Computed values

1. EtSH adsorbed on bare Re(0001), coverage 0.95 per nm², intact: rev-vdW-DF2 (remark: at best metastable, as a reacted form is lower in r2SCAN+rVV10) shortest adsorbate–surface S–Re distance 2.39 Å